MS-PBEl gives NbTi₂SSe₅ [P3m1] (+3% biaxial strain parallel to (0001)) a DOS within ~0.2 eV of EF of 0.441 states/eV per atom.

PBE0 gives Ba₂Al₂O₅ [P4/mmm] (at a pressure of 5 GPa) a theoretical VBM–CBM gap of 3.39 eV.

r2SCAN meta-GGA predicts that Sc₈Te₃Se₉ [C2] has a theoretical minimum direct band gap of 0.787 eV.

vdW-DF-cx predicts that In₂TeSe [Fmmm] ((010) in-plane biaxial strain of -2.25%, no out-of-plane cell relaxation) has an elastic strain energy of 7.474 meV atom⁻¹ and an average of the two in-plane principal stresses (tension taken as positive) of -1.875 GPa.

r2SCAN meta-GGA predicts that BaOsFeO₆ [P312] has a maximum atom-resolved spin moment of 1.499 μB.

PBEsol+D3(BJ) predicts that C₂H₂Cl₄ [P2₁/c] (remark: doubtful) has an electron effective mass m* of 3.37 m_e.

MS-PBEl gives Lu₂Cu₂SrPbTe₆ [Amm2] a direction-averaged hole mass mh (harmonic mean) of 0.683 m_e.

DFT (PBEsol) gives Ba₃O [Cmme] a bulk elastic modulus of 9 GPa.

HSE06 hybrid DFT predicts that SrBa₂YTe₄ [P2/m] (lattice parameters set to SrCa₂YTe₄ values) has a bulk elastic modulus of 70 GPa.

MACE-MPA-0 (machine-learned potential) predicts that IrAuF₆ [R3̄] (remark: without LO-TO splitting) has an ω_max(Γ) of 519 cm^-1.

HSE06 hybrid DFT gives V₃Cr₂Al [P4/mmm] a DOS within ~0.2 eV of EF of 0.321 states/eV per atom.

TASK gives BaRhO₆I [P312] (remark: doubtful) a direction-averaged hole mass mh (harmonic mean) of 4.948 m_e.

HSE06 hybrid DFT predicts that Y₂Ni₄In₃ [P3̄m1] (lattice parameters set to Y₂Pd₄In₃ values) has a DOS within ~0.2 eV of EF of 0.413 states/eV per atom.

PBEsol+D3(BJ) predicts that Mg₃Cu₄In [I4/mmm] has a DOS within ~0.2 eV of EF of 0.235 states/eV per atom.

DFT (PBEsol) predicts that BaPbTeO₆ [P312] (remark: doubtful) has a direction-averaged hole mass mh (harmonic mean) of 4.939 m_e.

HSE06+D3 predicts that H₅NCl₂ [Imm2] (under +5.4% shear between [010] and [001]) has an electron effective mass m* of 0.46 m_e.

DFT (PBEsol) predicts that TiZnCd₂ [P4/mmm] has a density ρ of 8.022 g/cm^3, an average nearest-neighbor distance ⟨dNN⟩ of 2.881 Å, a unit-cell parameter a of 4.074 Å, a unit-cell edge length c of 4.216 Å and an average Cd-site bond length (12 nearest neighbors) of 2.915 Å.

MACE-MPA-0 (machine-learned potential) gives Co₄Ni₃Ga [I4/mmm] a lowest q = 0 optical phonon frequency ν_opt (minus sign if imaginary) of 125.3 cm^-1.

HSE06+D3 predicts that TiZr₃SSe₇ [P3m1] has a theoretical minimum direct band gap of 0.896 eV.

r2SCAN meta-GGA predicts that W₃GaC₂ [P6₃/mmc] has a unit-cell parameter a of 3.065 Å, a unit-cell edge length c of 18.27 Å, a density ρ of 14.41 g/cm^3 and an average nearest-neighbor distance ⟨dNN⟩ of 2.232 Å.

HSE06 hybrid DFT gives Zr8CoNiGa2 [P422] an E_form of -0.31 eV atom⁻¹.

r2SCAN meta-GGA gives In₃P₂Sb [P31m] an atomic volume of 28.6 A^3/atom.

PET-OMat-S (machine-learned potential) gives Cd₄S₃Se [Pmc2₁] an E_form of -0.64 eV atom⁻¹.

mBEEF predicts that LaMn2 [Fd-3m] (on the lattice of LaAl2) has a DOS within ~0.2 eV of EF of 1.352 states/eV per atom, a DOS spin polarization near EF of -39.05 % and a maximum atom-resolved spin moment of 3.833 μB.

r²SCAN+D3(BJ) predicts that O (oxygen) [I4/mmm] (at 4 GPa, starting from the Fmmm structure) (remark: doubtful: the cell's symmetry or starting geometry may have kept it from a lower structure) has an atomic volume of 9.4 A^3/atom.

LDA+U gives CsInVCl₆ [P312] (up-down-up-down spin configuration) a net spin moment of 0.00 μB/atom.

SOGGA11 gives Sc3ZrNi2 [P4/mmm] an E_form of -0.33 eV atom⁻¹.

PET-MAD-S 1.6 (machine-learned potential) predicts that InS [Fm-3m] (at 1.5 GPa) has a bulk elastic modulus of 58 GPa.

DFT (PBEsol) predicts that Mn₂Co₂PtNi₃ [C2/m] (remark: not the ground state) has a net spin moment of 0.00 μB/atom.

DFT (PBEsol) predicts that tetragonal barium titanate [P4mm] has a theoretical VBM–CBM gap of 1.85 eV. Measurements on BaTiO3 (P4mm) find a band gap of 3.3 eV (perovskite, approximate).

PET-OMAD-S (machine-learned potential) gives Ga2Al2PAs3 [P3m1] (+2% uniaxial strain along [0001]) an atomic volume of 22.4 A^3/atom.

DFT-LDA predicts that CO₂ (carbon dioxide) [P4₂/mnm] (at a pressure of 2 GPa) (remark: doubtful) has a direction-averaged hole mass mh (harmonic mean) of 1.820 m_e.